Simulation summary

We ran DFT (r2SCAN) on a cubic V4GaS8(001) slab (film 9.7 angstroms in thickness) and found that its magnetic moment is 0.4 μ_B/atom.
We ran PBE+D3(BJ) on a 2D sheet of WReS4 (space group #8) (2 ML) and found that its energy of cleavage is 0.6 J/m^2.
We ran BLYP on Ru2Cu3Al5 (space group C2/m) and found that its density of states within about 0.2 eV of the Fermi energy is 0.369 states/eV per atom.
When the neutral point defect Vac_Ti in Mg2TiGeO6 (space group #146) (40-atom host supercell) is calculated with DFT (PBEsol), the total spin magnetic moment of the cell is 4 Bohr magnetons and the maximum local spin moment is 0.517 Bohr magnetons.
We ran PET-OMAD-S (machine-learned potential) on a 2D sheet of Si2AsP and found that its E_form is -0.1 eV per atom.
We ran DFT (PBE) on Ba3SrIn4O10 (space group #1) and found that its mean bond length at the Sr site for 7-fold coordination is 2.675 Å.
When the neutral point defect Vac_Cd in zinc blende cadmium oxide (32-atom host supercell) is calculated with DFT (LDA), the total spin magnetic moment of the cell is 0.000 Bohr magnetons and the maximum local spin moment is 0.000 Bohr magnetons.
We ran PBE+D3 on a neutral S-on-Sn antisite in a sheet of SnS2 (36-atom cell) and found that its electron affinity (EA) is 5.5 eV.